Diffusion of the Ti_Ge-V_Ge complex in argutite (germania) (path: the lowest for long-range travel along one line, charge -4) was studied in GGA-PBEsol (remark: not checked against measurements), where its migration barrier equals 3.30 eV. Diffusion of interstitial Ni in WN (tungsten mononitride) [Pm-3m] was studied in PBEsol on r2SCAN geometries (remark: not checked against measurements; a lower path may be missing), where its migration barrier (in all three dimensions) equals 5.44 eV and its solution energy at the highest saddle (against bulk Ni) equals 7.08 eV. W on Al's site paired with one Al vacancy in Al5W [P6_322] was studied in r2SCAN meta-GGA (remark: this method missed its lab check on diffusion in compounds; a lower path may exist), where its migration barrier (in the basal plane) equals 1.98 eV, its activation energy of diffusion, formation plus migration (in the basal plane, stoichiometric crystal at 300 °C) equals 4.99 eV, its migration barrier counted from the lowest metastable state on its path (in the basal plane) equals 1.48 eV, its migration barrier (along c) equals 2.33 eV, its activation energy of diffusion, formation plus migration (along c, stoichiometric crystal at 300 °C) equals 5.34 eV and its migration barrier counted from the lowest metastable state on its path (along c) equals 1.83 eV. Within GGA-PBEsol, the Lu adatom on Al/Lu-terminated C15 Al2Lu(110) (ideal cut, lowest-energy termination) (remark: the same calculation in r2SCAN missed its lab check on pure metals' adatoms; its lowest form is Lu on Al's site plus Al adatom; a lower path may exist; this ideal face wouldn't be stable in equilibrium) is found to have a migration barrier (across [-110]) of 2.02 eV, an activation energy of diffusion, formation plus migration (across [-110], stoichiometric crystal at 300 °C) of 2.60 eV and a migration barrier counted from the lowest metastable state on its path (across [-110]) of 1.81 eV. Diffusion of interstitial O in 4H-silicon carbide (path: the lowest for long-range travel within one plane, charge 0) was studied in HSE06 hybrid DFT (remark: not checked against measurements), where its migration barrier equals 3.16 eV. Co migration by the interstitial mechanism in MoP [P-6m2] was studied in HSE06 on r2SCAN geometries (remark: not checked against measurements; a hybrid on so coarse a k-mesh is unreliable in a metal), where its migration barrier (along [001]) equals 2.16 eV. Diffusion of interstitial Pd in C (carbon) [Fd-3m] (path: the lowest for long-range travel, charge 0) was studied in GGA-PBEsol, where its migration barrier equals 3.76 eV. Within r2SCAN meta-GGA, W vacancy hopping in W2C (ditungsten carbide) [P-31m] (self-diffusion) (remark: not checked against measurements; activation energies built on it missed their lab check) is found to have a migration barrier (along [001]) of 2.68 eV and a upper bound on the migration barrier (in all three dimensions) of 3.04 eV. Within optB86b-vdW on r2SCAN geometries, Ti diffusing by the vacancy mechanism in W (tungsten) [Im-3m] (on W's site, paired with a vacancy of W) (remark: not checked against measurements) is found to have a migration barrier (in all three dimensions) of 1.81 eV, a top of the highest hop in which the guest moves (above the lowest guest-vacancy pair) of 1.36 eV and a solute-vacancy binding energy (positive if they attract) of -0.08 eV. Within GGA-PBEsol, diffusion of the Zn_Mo-V_Mo complex in body-centered cubic molybdenum (path: the lowest for long-range travel) is found to have a migration barrier of 1.41 eV. diffusion of the Ir self-interstitial along the Σ3 (112)[1-10] symmetric tilt grain boundary in CsCl-type IrAl was studied in RPBE (remark: not checked against measurements), where its migration barrier (along [1-10]) equals 1.00 eV, its migration barrier (along [11-1]) equals 1.29 eV, its migration barrier in the easiest direction minus the bulk's equals 0.43 eV and its migration barrier in the easiest direction minus the bulk's, plus the segregation energy equals -2.13 eV. Diffusion of the Ga_Si-V_Si complex in c-silicon (path: the lowest for long-range travel, charge 0) was studied in r2SCAN meta-GGA, where its migration barrier equals 1.34 eV. Diffusion of the Au_Ti-V_Ti complex in hcp titanium (path: the lowest for long-range travel within one plane) was studied in GGA-PBEsol, where its migration barrier equals 0.84 eV. Diffusion of interstitial H in zincblende aluminum arsenide (path: the lowest for long-range travel, charge -1) was studied in r2SCAN meta-GGA (remark: not checked against measurements), where its migration barrier equals 1.31 eV, its migration volume (positive if pressure raises the barrier) equals 2.3 Å³, its slope of the migration barrier with tensile biaxial strain in the (001) plane (minimum over orientations) equals -117 meV/%, its slope of the migration barrier with tensile biaxial strain in the (001) plane (maximum over orientations) equals 41 meV/%, its slope of the migration barrier with tensile strain under uniaxial stress along [110] (minimum over orientations) equals -133 meV/% and its slope of the migration barrier with tensile strain under uniaxial stress along [110] (maximum over orientations) equals 20 meV/%. Within r2SCAN meta-GGA, Si diffusing by the vacancy mechanism in HfN (hafnium nitride) [Fm-3m] (on Hf's site, paired with a vacancy of Hf) (remark: not checked against measurements; activation energies built on it missed their lab check) is found to have a migration barrier (in all three dimensions) of 3.96 eV and a top of the highest hop in which the guest moves (above the lowest guest-vacancy pair) of 0.58 eV. Within optB86b-vdW on r2SCAN geometries, Co diffusing by the vacancy mechanism in Os (osmium) [P6_3/mmc] (on Os's site, paired with a vacancy of Os) (remark: not checked against measurements) is found to have a migration barrier (within the (001) plane) of 2.72 eV, a upper bound on the migration barrier (in all three dimensions) of 2.82 eV, a top of the highest hop in which the guest moves (above the lowest guest-vacancy pair) of 2.05 eV and a solute-vacancy binding energy (positive if they attract) of 0.14 eV.